DFT results

At the r²SCAN ΔSCF level, a Ga atom (neighbours O at 1.89, 1.90, 1.93 and 1.94 Å; H at 1.76 Å; nearest metal Zn at 2.81 Å; 1.76 Å from the defect) at interstitial H (charge -1; as H on metal; nearest metals Ga at 1.8 Å, In at 2.0 Å, Ga at 2.9 Å, In at 2.9 Å and In at 3.0 Å) in am-InGaZnO4 (remark: not checked against measurements; a learned potential made the glass; usually not the lowest form at this charge; without the cell's charged background, about 0.2 eV higher per unit of positive charge) shows a Ga 2p core-level binding energy shift relative to the Ga average in the defect-free film of -0.02 eV.